{"compound": "Ag1 Br6 O2 Os2", "space_group": "Cm", "method": "r²SCAN+rVV10", "Drude plasma energy ħΩ_p [eV]": 2.90, "RMS Fermi velocity [×10⁵ m/s]": 3.84, "resistivity–mean free path product (ρλ) [×10⁻¹⁶ Ω m²]": 28.1, "ħω_p,min [eV]": 0.63, "largest principal plasma frequency [eV]": 4.93, "resistivity–mean free path product along the best axis [×10⁻¹⁶ Ω m²]": 10.7}
{"compound": "C6H8BrN", "space_group": "Pnma", "method": "r²SCAN+rVV10", "minimum hydrogen–nitrogen bond distance d_min [Å]": 1.05, "minimum carbon–hydrogen bond distance d_min [Å]": 1.08, "distance between nearest carbon atoms [Å]": 1.38, "minimum hydrogen–bromine bond distance d_min [Å]": 2.10}
{"compound": "H24 Li2 N8 Te2", "space_group": "P-1", "method": "r²SCAN+rVV10 shifted to the HSE06 gap", "n(589 nm) at 24° from the b axis": 1.76, "refractive index n at 24° from [100] (λ = 589 nm)": 1.79, "index of refraction at 589 nm for light polarized 45° from the c-axis": 2.03}
{"compound": "Ba2 Cu1 Pd3 Sn4", "space_group": "P-4m2", "method": "DFT (r2SCAN)", "ΔE_f [eV atom⁻¹]": -0.65}
{"compound": "C2 F3 La6 N1", "space_group": "C2/m", "method": "DFT (r2SCAN)", "G-modulus [GPa]": 44.0, "modulus of elasticity [GPa]": 112, "Poisson's ratio ν": 0.27, "crystal density [g/cm3]": 6.70, "hydrostatic bulk modulus [GPa]": 81.5, "universal anisotropic index": 0.62}
{"compound": "Pd4Au3Sb", "space_group": "I4/mmm", "method": "DFT (r2SCAN)", "absolute value of the nuclear quadrupole coupling constant of antimony [MHz]": 82.9, "Sb NQR frequency ν_NQR (highest line) [MHz]": 24.9}
{"compound": "Au4 Zn3 Zr2", "space_group": "C2/m", "method": "DFT (r2SCAN)", "V/N [Å3/atom]": 17.5}
{"compound": "Ca2 Hg1 O6 Os1", "space_group": "R3", "method": "DFT (r2SCAN)", "electron density-of-states effective mass [m_0]": 6.9, "effective density of states in the conduction band at 300 K [cm^-3]": 4.5e+20, "energy separation to the next conduction band of the same spin [eV]": 0.42, "hole effective mass [m_0]": 8.0, "density-of-states mass m_d* for holes [m_0]": 9.8, "N_v at 300 K [cm^-3]": 7.7e+20}
{"compound": "O6 Ra2 Rh1 Sr1", "space_group": "Fm-3m", "method": "DFT (r2SCAN)", "minimum rhodium–oxygen bond distance d_min [Å]": 1.92, "minimum strontium–oxygen bond distance d_min [Å]": 2.39, "minimum radium–oxygen bond distance d_min [Å]": 3.06}
{"compound": "Ga2 La3 Rh4", "space_group": "C2/m", "method": "DFT (r2SCAN)", "5d orbital population per La atom (occupied states)": 2.0, "barycentre of the filled part of the La 5d band referenced to the Fermi energy [eV]": -2.36, "4f orbital population per La atom (occupied states)": 0.2, "barycentre of the filled part of the La 4f band referenced to the Fermi energy [eV]": -1.83, "4d orbital population per Rh atom (occupied states)": 8.4, "barycentre of the filled part of the Rh 4d band referenced to the Fermi energy [eV]": -2.38}
{"compound": "FeW(PO4)2", "space_group": "P21/m", "method": "r²SCAN+U shifted to the HSE06 gap", "theoretical absorption onset relative to the band gap [eV]": 1.89, "energy at which direct absorption first reaches 10 per micrometre [eV]": 4.56, "direct absorption coefficient at 589 nm [per μm]": 0.055, "ideal PCE at 0.5 μm absorber thickness (direct transitions only) [%]": 3.1}
{"compound": "UOS", "space_group": "P213", "method": "hybrid DFT (HSE06)", "theoretical VBM–CBM gap [eV]": 2.35}